Calculated properties

## Al$_4$GeSb$_2$Se in I$\bar{4}$2m
DFT (PBEsol) results
wavenumber of the lowest-lying optical phonon at the Brillouin zone centre (negative if imaginary): 68.65 cm-1